Computed values

At the PBEsol ΔSCF on r2SCAN+rVV10 geometries level, a surface O atom (bonded to 3 Zr, and to Zr of the adsorbate; 1.0 Å below the adsorbate-free surface's top heavy atom) beside the adsorbed product of the step O-Zr(NEtMe)3* + H2O → O-Zr(NEtMe)2(OH)* + HNEtMe (earlier: Zr(NEtMe)4 binds at O-H and loses NEtMe as HNEtMe) on hydroxylated m-ZrO2(-111) at a bridging OH coverage of 4.5 nm⁻² (coverage 0.75 per nm²) (remark: its lab check passed, but had no case like this; the product may have lower forms) shows a BE(O 1s) relative to E_vac of the surface prior to adsorption (single-line experimental calibration) of 534.73 eV and an O 1s binding energy shift relative to the substrate peak of -0.10 eV. At the HSE06 ΔSCF on r2SCAN+rVV10 geometries level, a surface O atom (bonded to 3 Hf, and to Si of the adsorbate; 1.0 Å below the adsorbate-free surface's top heavy atom) beside intact adsorbed Si(nPr)(OMe)3 on hydroxylated monoclinic HfO2(-111), with 2.3 terminal OH and 2.3 bridging OH per nm² (coverage 0.76 per nm²) (remark: its lab check passed, but had no case like this) shows a BE(O 1s) relative to E_vac of the surface prior to adsorption (single-line experimental calibration) of 535.95 eV and an O 1s binding energy shift relative to the substrate peak of 0.75 eV. At the RPBE ΔSCF on r2SCAN+rVV10 geometries level, an O atom (bonded to C, and to Rh of the surface; one of 3 alike) of intact adsorbed dicobalt hexacarbonyl tert-butylacetylene on adsorbate-free Rh(111) (coverage 1.01 per nm²) (remark: its lab check passed, but had no case like this; at best metastable, as a reacted form is lower) shows a binding energy of the O 1s photoemission line (zero at the Fermi level, calibrated using one measured line) of 530.78 eV. According to HSE06 ΔSCF on r2SCAN+rVV10 geometries, a surface O atom (bonded to 6 Mg; 2.2 Å below the surface's top heavy atom; one of 12 alike) of fluorinated MgO(111), with 13.1 bridging F per nm² (remark: its lab check passed, but had no case like this) has an O 1s binding energy (referenced to the vacuum level, calibrated to one measured line) of 536.66 eV.